Calculated properties

Q: What does HSE06 ΔSCF on r2SCAN+rVV10 geometries give for a surface O atom (bonded to 3 Hf, and to S of the adsorbate; 2.5 Å below the adsorbate-free surface's top heavy atom) beside intact adsorbed SO2 on a-HfO2 (6.7 OH/nm²) (surface coverage 0.84 nm⁻²) (remark: its lab check passed, but had no case like this; one small patch, and a learned potential made the glass)?
A: The O 1s BE (vs. E_vac of the adsorbate-free surface, one-point calibration to experiment) is 535.83 eV and the oxygen 1s core-electron binding energy shift (ΔCEBE) from the same level in the substrate is 1.48 eV.